Within r2SCAN meta-GGA, a Ga atom (bonded to 4 O at 1.82 to 1.91 Å) in In-Ga-Zn oxide (amorphous, 1:3:2 metal atomic ratio) (melt-quench model no. 3, without defects) (remark: such values missed their lab check; a learned potential made the glass; the sign means little, as η is near 1) is found to have a quadrupole coupling C_Q of ⁷¹Ga of 18.8 MHz and a field-gradient asymmetry η of 1.